Simulation summary

Formula, Space group, Case, Method, Remark, Result
BiCu2O4 (bismuth copper oxide), I4_1/a, -, r2SCAN+rVV10, -, maximum local magnetic moment 0.55 μB; Js 0.00 T
Mn3Ga2O8 (manganese gallium oxide), C2/m, -, r2SCAN+U+rVV10, -, maximum local magnetic moment 3.28 μB; Js 0.00 T; energy of the lowest non-ferromagnetic order relative to the ferromagnetic state -17 meV per magnetic atom
Mg2In6Sn intermetallic, P-1, -, r2SCAN+rVV10, -, elongation of the equilibrium crystal shape 1.07; flatness of the equilibrium crystal shape 1.04; Wulff area ratio A_{hkl}/A_total for the dominant form 20 %; ⟨γ⟩_Wulff 0.59 J/m2; formation energy of a 5-nanometer particle 0.069 eV per atom; equilibrium morphology sphericity 0.93
YMgCo2Ni2 intermetallic, Imm2, (103) facet, r2SCAN meta-GGA, -, surface energy per unit area 1.75 J/m2
DyCd8, I4/mmm, -, r2SCAN meta-GGA, 4f moments left out, net spin moment 0.00 μB per atom
Ba3La4O9, R3, -, "r2SCAN, with faces that a learned potential relaxed and DFT didn't", -, 5 nm particle formation energy from slabs optimized with a machine learning potential rather than DFT -3.141 eV per atom
Li2FeCl4 (lithium iron chloride), Imma, -, r2SCAN+U+rVV10, -, formation energy from the elements -1.71 eV per atom
Hf5ZrN6 (hafnium zirconium nitride), P6_3/mcm, -, r2SCAN meta-GGA, -, net spin moment 0.00 μB per atom
antiperovskite Cu3ZnN, -, -, r2SCAN meta-GGA, -, formation energy from the elements 0.28 eV per atom
Cu2GeTeS2, Imm2, temperature: 300, "Boltzmann equation in PET-MAD, on a structure that the potential relaxed and DFT didn't", -, "average lattice thermal conductivity at 300 K from the Boltzmann transport equation with a machine-learned potential 4.67 W/(m K); lattice thermal conductivity along the most conductive direction at 300 K from the Boltzmann transport equation with a machine-learned potential 5.77 W/(m K); MLIP-BTE phonon thermal conductivity at 300 K, minimised over all directions 4.07 W/(m K); κL,max/κL,min at 300 K (MLIP, BTE) 1.42; MLIP-BTE average κ_lat at 300 K with no isotope scattering 4.72 W/(m K); avg. phonon linewidth/frequency (300 K, BTE, ML potential) 2.65 %"
Mg2TeSe, R3m, Ag at an interstitial site, the study of a defect in DD-RSH-CAM (with r2SCAN+rVV10's lattice and size correction), -, EC − ED (DD-RSH-CAM) 0.28 eV; defect acceptor level above the VBM (DD-RSH-CAM) 3.13 eV; deepest defect level from the nearest band edge (DD-RSH-CAM) 0.28 eV
FeRh5Ga4 intermetallic, P4/mmm, (102) facet, r2SCAN meta-GGA, -, workfunction 4.18 eV
Ag4Zn7In4GeTe16, I-4, -, HSEsol, -, net spin moment 0.00 μB per atom
La3GaO6, Cmc21, -, DD-RSH-CAM with spin-orbit coupling, -, theoretical excess of the smallest direct bandgap over the fundamental bandgap at the DD-RSH-CAM level 0.15 eV
LaSc3Te6 (lanthanum scandium telluride), P2_1/c, -, r2SCAN+rVV10, -, D_calc 5.53 g/cm³; ΔE vs. competing phases 12 meV/atom; atomisation energy per atom 4.74 eV per atom
Cs3Sr2Br7 (cesium strontium bromide), I4/mmm, -, r2SCAN meta-GGA, -, shear modulus 7 GPa; modulus of elasticity in tension 19 GPa